* In6TeO12 [R-3], Te on In's site: r2SCAN with HSE06 band edges (remark: further charges may be stable) emission width at 300 K (hole capture at charge +1) 0.57 eV
* CaGaO(BO3) [Ccc2], Mg incorporated on the Ga sublattice: r2SCAN with HSE06 band edges (remark: further charges may be stable) zero phonon line (electron capture at charge 0) 3.66 eV, relaxation energy (electron capture at charge 0) 1.24 eV, mean phonon energy (electron capture at charge 0) 64 meV, lower bound on the Huang Rhys factor (electron capture at charge 0) 19.4, classical barrier to nonradiative capture (electron capture at charge 0) 1.18 eV, emission peak if radiative (electron capture at charge 0) 2.42 eV
* YAgHfS4 [Imma], (110) surface, ending in half a plane of Ag over S, from the bulk band edges: hybrid DFT (HSE06) electron affinity 4.18 eV
* HgZn3Te4 [Pmn21], interstitial Te, in the growth that favours it most: r2SCAN+rVV10 with HSE06 band edges formation energy with Fermi level at valence band top (charge +2) 1.75 eV, formation energy with Fermi level at valence band top (charge +1) 1.79 eV, formation energy with Fermi level at valence band top (charge 0) 2.15 eV, formation energy with Fermi level at valence band top (charge -1) 4.19 eV, formation energy with Fermi level at valence band top (charge -2) 6.05 eV
* Tl3SbS3 [R3m], H at an interstitial site, in the growth that favours it most: r2SCAN+rVV10 with HSE06 band edges formation energy with Fermi level in mid gap 1.15 eV
* MoN [P63/mmc], (10-11) surface, ending in half a plane of Mo over Mo and N: DFT (r2SCAN) outer atoms move out from slab middle (Mo) -0.15 Å
* Sr5Ga6O14 [P21/c], La on Sr's site, site 4e at 0.41 0.75 0.0, in the growth that favours it most: r2SCAN with HSE06 band edges formation energy with Fermi level in mid gap -0.86 eV
* ZrCuSi2 [P4/nmm], neutral Zr vacancy, Zr-rich: DFT (r2SCAN) formation energy 4.98 eV